Calculated properties

HfTaC₂ (space group P4/mmm, #123); DFT (PBEsol); minimum optical phonon frequency ω_min at the Γ point (imaginary modes negative) 162.7 1/cm
Ga₂AlAsSb₂ (space group P3m1, #156); DFT (PBEsol); minimum optical phonon frequency ω_min at the Γ point (imaginary modes negative) 42.67 1/cm
NiZnS₄ (space group P2₁/c, #14); MACE-MPA-0 (machine-learned potential); minimum optical phonon frequency ω_min at the Γ point (imaginary modes negative) 86.11 1/cm
NiAuCu2In2 (space group P3m1); MACE-MPA-0 (machine-learned potential); minimum optical phonon frequency ω_min at the Γ point (imaginary modes negative) 57.30 1/cm
ZrTiSi₂ (space group Pmn2₁, #31); DFT (PBEsol); minimum optical phonon frequency ω_min at the Γ point (imaginary modes negative) 159.6 1/cm
InGaSSe (space group R3m); PBE+D3(BJ); minimum optical phonon frequency ω_min at the Γ point (imaginary modes negative) 52.22 1/cm
CaZrSi₂ (space group Amm2, #38); MACE-MPA-0 (machine-learned potential); minimum optical phonon frequency ω_min at the Γ point (imaginary modes negative) 148.0 1/cm
Bi4SSe3Te2 (space group C2/m); PBE+D4; minimum optical phonon frequency ω_min at the Γ point (imaginary modes negative) 43.10 1/cm
InGa4As5 (space group I-4); PET-MAD-S 1.6+D3(BJ) (machine-learned potential); minimum optical phonon frequency ω_min at the Γ point (imaginary modes negative) 79.44 1/cm
NiZnSn₈ (space group C222, #21); DFT (PBE); minimum optical phonon frequency ω_min at the Γ point (imaginary modes negative) 29.95 1/cm
SrZrO2 (space group R3m); DFT (r2SCAN); minimum optical phonon frequency ω_min at the Γ point (imaginary modes negative) 93.95 1/cm
HfMoC (space group P3m1, #156); PET-OMat-S (machine-learned potential); minimum optical phonon frequency ω_min at the Γ point (imaginary modes negative) 135.4 1/cm
Mg2ClBr3 (space group P2/m); SevenNet-0+D3(BJ) (machine-learned potential); minimum optical phonon frequency ω_min at the Γ point (imaginary modes negative) 43.54 1/cm
ZrNiGe₂ (space group Pmn2₁, #31); SevenNet-0 (machine-learned potential); minimum optical phonon frequency ω_min at the Γ point (imaginary modes negative) 40.51 1/cm
TaNbP₂ (space group Cm, #8); DFT (PBE); minimum optical phonon frequency ω_min at the Γ point (imaginary modes negative) 131.0 1/cm
graphite (carbon) (space group P6₃/mmc, #194), two-dimensional structure, 2-layer; r²SCAN+rVV10; minimum optical phonon frequency ω_min at the Γ point (imaginary modes negative) 30.60 1/cm
SnGe2Se2Te (space group P3m1); DFT (PBE); minimum optical phonon frequency ω_min at the Γ point (imaginary modes negative) 49.75 1/cm
Ru2GeSi (space group P21); PET-OMAD-S (machine-learned potential); minimum optical phonon frequency ω_min at the Γ point (imaginary modes negative) 123.6 1/cm
CoNiAl₂ (space group P2₁, #4); MEAM (force field); minimum optical phonon frequency ω_min at the Γ point (imaginary modes negative) 129.5 1/cm
Fe₂CoNi (space group I4̄m2, #119); MACE-MPA-0 (machine-learned potential); minimum optical phonon frequency ω_min at the Γ point (imaginary modes negative) 158.3 1/cm
Sb₄S₃Te₃ (space group Cm, #8); MACE-MPA-0+D3(BJ) (machine-learned potential); minimum optical phonon frequency ω_min at the Γ point (imaginary modes negative) 39.53 1/cm
RhCo (space group P63/mmc); DFT (PBEsol); minimum optical phonon frequency ω_min at the Γ point (imaginary modes negative) 96.72 1/cm
Ge₅SiAsP₅ (space group Cm, #8); PBE+D3(BJ); minimum optical phonon frequency ω_min at the Γ point (imaginary modes negative) 73.93 1/cm
Ta₂Nb₂C₃ (space group R3m, #160); DFT (PBEsol); minimum optical phonon frequency ω_min at the Γ point (imaginary modes negative) 76.80 1/cm